First-principles data

We ran r2SCAN+rVV10 shifted to the HSE06 gap on C13H13O5PW (P-1, No. 2) and found that its refractive index n at 23° from [010] (λ = 589 nm) is 1.99, its n at 589 nm along the indicatrix axis 16° from the crystallographic c axis is 2.09 and its principal refractive index at 589 nm (18° from a) is 2.11.
When NaAlVCl6 (P-31c, No. 163) is calculated with r2SCAN+U shifted to the HSE06 gap, the RI at 589 nm (polarization ⊥ c) is 1.78 and the index of refraction for c-polarized light (589 nm) is 1.74.